First-principles data

[DFT-PBEsol] ordered Sc0.75Ga0.25N (#166), on the lattice of Sc3InN4: minimum optical phonon frequency ω_min at the Γ point (imaginary modes negative) = 72.13 cm^-1, average ε∞ = 10.42, polarization-averaged long-wavelength refractive index = 3.228
[EAM (force field)] Ni9Pt2Pd (#123): minimum optical phonon frequency ω_min at the Γ point (imaginary modes negative) = 76.99 cm^-1
[DFT-PBEsol] Ga2Al2NSb3 (P-4m2): minimum optical phonon frequency ω_min at the Γ point (imaginary modes negative) = -25.58 cm^-1
[PET-OMat-S (machine-learned potential)] NiPtCo2Si4 (#6): minimum optical phonon frequency ω_min at the Γ point (imaginary modes negative) = 114.8 cm^-1